Calculated properties

Within rVV10, Li2ThBr6 (space group P-31m) (remark: doubtful) is found to have a mean electron effective mass of 6.29 electron masses.

The (001) surface of V2Ru (space group Cmcm) (4.2 Å film) was studied in r²SCAN, where its mean distance to the nearest neighbour equals 2.459 Å, its distance between the film's outermost nuclei equals 2.115 Å and its shortest distance between two atoms equals 2.439 Å.